{"compound": "MgZnSe2", "space_group": "P-4m2", "system": "Sb on Mg's site, an ordered alloy", "method": "hybrid DFT (HSE06)", "nearest-neighbour Sb–Se distance, charge state 0 [Å]": 2.71, "Sb dopant offset from the lattice site at q = 0 [Å]": 0.77, "nearest-neighbour Sb–Se distance, charge state -1 [Å]": 2.71, "Sb dopant offset from the lattice site at q = -1 [Å]": 0.87}